Computed values

When a Si vacancy near the interface of pseudomorphic Si0.5Ge0.5 on Si(001) (3.4 Å into the Si from interface 1, at a site bonded to 4 Si) is calculated with TASK (remark: one site in one model; the defect moves or rebonds away from this site; the same calculation in HSE06 missed its lab check), the Et − Ev (0/-1), Si0.5Ge0.5 is 0.09 eV and the Et − Ev (-1/-2), Si0.5Ge0.5 is 0.19 eV.